Compound, Case, Functional, Remark, Result
clean RuAl(110) surface, "surface Al atom (bonded to 6 Ru and 3 Al, and to F and C of the adsorbate; 0.1 Å above the adsorbate-free surface's top heavy atom) beside reacted CF (split into C (on Al and Ru) and F (on Al and Ru)), θ = 1.00 nm⁻²", r²SCAN ΔSCF on r²SCAN+rVV10 geometries, "its lab check passed, but had no case like this; its calibration, in a metal, may not carry over; other products may be lower", Al 2p3/2 XPS peak position on a Fermi-referenced binding-energy scale calibrated with one measured line 72.80 eV
bare α-Al2O3 (0001) substrate, "surface Al atom (bonded to 3 O, and to O of the adsorbate; 0.5 Å above the adsorbate-free surface's top heavy atom) beside reacted acetic acid (split into C2H3O2 (on Al) and H (on O)), θ = 0.73 nm⁻²", r²SCAN ΔSCF on r²SCAN+rVV10 geometries, "its calibration, in a metal, may not carry over; other products may be lower", BE(Al 2p3/2) relative to E_vac of the surface prior to adsorption (single-line experimental calibration) 78.79 eV
clean AlN(10-10) surface, "surface Al atom (bonded to 3 N, and to Cl of the adsorbate; level with the adsorbate-free surface's top heavy atom; Al-N 1.84 to 1.92 Å, Al-adsorbate Cl 2.28 Å; one of 2 alike) beside intact adsorbed ZrCl4, θ = 1.08 nm⁻²", PBEsol ΔSCF on r²SCAN+rVV10 geometries, "its lab check passed, but had no case like this; its calibration, in a metal, may not carry over", BE(Al 2p3/2) relative to E_vac of the surface prior to adsorption (single-line experimental calibration) 78.63 eV
clean (111) surface of aluminum, "surface Al atom (bonded to H and 6 Al; 0.4 Å above the adsorbate-free surface's top heavy atom) beside reacted HBr (split into Br (on Al) and H (on Al)), θ = 0.91 nm⁻²", PBEsol ΔSCF on r²SCAN+rVV10 geometries, "its lab check passed, but had no case like this; other products may be lower", Al 2p3/2 XPS peak position on a Fermi-referenced binding-energy scale calibrated with one measured line 72.47 eV; ΔBE(Al 2p3/2) vs. the substrate peak -0.18 eV
gaseous aluminium monochloride (AlCl), "Al atom (bonded to Cl), single molecule in vacuum", PBEsol ΔSCF on r²SCAN+rVV10 geometries, "its lab check passed, but lacked some of these elements; its calibration, in a metal, may not carry over", binding energy Eb of the aluminum 2p3/2 level with respect to the vacuum level on a scale anchored to one measured peak 81.95 eV
gaseous tris(dimethylamido)aluminium dimer ([Al(NMe2)3]2), "Al atom (bonded to 4 N; one of 2 alike), isolated molecule", HSE06 ΔSCF on r²SCAN+rVV10 geometries, "its lab check passed, but lacked some of these elements; its calibration, in a metal, may not carry over", binding energy Eb of the aluminum 2p3/2 level with respect to the vacuum level on a scale anchored to one measured peak 78.32 eV
clean (110) surface of molybdenum, "Al atom (bonded to 2 C and Cl, and to 3 Mo of the surface) of intact adsorbed AlMe2Cl, θ = 0.89 nm⁻²", PBEsol ΔSCF on r²SCAN+rVV10 geometries, "its lab check passed, but had no case like this; its calibration, in a metal, may not carry over; at best metastable, as a reacted form is lower", Al 2p3/2 XPS peak position on a Fermi-referenced binding-energy scale calibrated with one measured line 72.75 eV
"HfO2 (amorphous, 6.7 surface OH per nm²)", "Al atom (bonded to 3 C, and to O of the surface) of intact adsorbed AlEt3, θ = 0.84 nm⁻²", HSE06 ΔSCF on r²SCAN+rVV10 geometries, "its lab check passed, but had no case like this; one small patch, and a learned potential made the glass; its calibration, in a metal, may not carry over", BE(Al 2p3/2) relative to E_vac of the surface prior to adsorption (single-line experimental calibration) 76.18 eV
β-Si3N4 (0001) facet functionalized with NH2 at 6.0/nm² and NH at 6.0/nm², "Al atom (in C4H10AlO; bonded to O and C, and to 3 N of the surface) of the adsorbed product of the step N-H* + AlMe2(OiPr) → N-AlMe(OiPr)* + CH4, θ = 0.67 nm⁻²", PBEsol ΔSCF on r²SCAN+rVV10 geometries, "its lab check passed, but had no case like this; its calibration, in a metal, may not carry over; the product may have lower forms", BE(Al 2p3/2) relative to E_vac of the surface prior to adsorption (single-line experimental calibration) 77.09 eV
gaseous trihydrido(trimethylamine)aluminium (AlH3(NMe3)), "Al atom (bonded to 3 H and N), single molecule in vacuum", RPBE ΔSCF on r²SCAN+rVV10 geometries, "its lab check passed, but lacked some of these elements; its calibration, in a metal, may not carry over", binding energy Eb of the aluminum 2p3/2 level with respect to the vacuum level on a scale anchored to one measured peak 78.45 eV
clean NiAl(110) surface, "surface Al atom (bonded to 6 Ni and 4 Al, and to Br of the adsorbate; 0.1 Å above the adsorbate-free surface's top heavy atom; one of 2 alike) beside reacted SiBr4 (split into Br3Si (on Al and Ni) and Br (on Al and Ni)), θ = 1.08 nm⁻²", RPBE ΔSCF on r²SCAN+rVV10 geometries, "its lab check passed, but had no case like this; its calibration, in a metal, may not carry over; other products may be lower", Al 2p3/2 XPS peak position on a Fermi-referenced binding-energy scale calibrated with one measured line 72.80 eV
clean Si(100)-p(2×2) with buckled dimers, "Al atom (in AlCl2; bonded to 2 Cl, and to Si of the surface) of reacted AlMeCl2 (split into AlCl2 (on Si) and CH3 (on Si)), θ = 0.85 nm⁻²", r²SCAN ΔSCF on r²SCAN+rVV10 geometries, "its lab check passed, but had no case like this; its calibration, in a metal, may not carry over; other products may be lower", BE(Al 2p3/2) relative to E_vac of the surface prior to adsorption (single-line experimental calibration) 79.75 eV